At the B3LYP-D4/C-PCM level, the first transition state in the aqueous cleavage of the Ge-O bond of Ge(OH)3-OSiH3 (a cluster model of SiGe's oxide) by HF2⁻ (no further explicit waters, etchant at 1 mol/L, associative path; at this point: Ge-F forms) shows an interatomic distance r(Ge-O) for the bond to the departing group of 1.786 Å, a magnitude of the imaginary wavenumber of 103 1/cm, a Ge···F distance for the bond being formed of 2.420 Å and an attack angle relative to the bond to the leaving group of 175 °.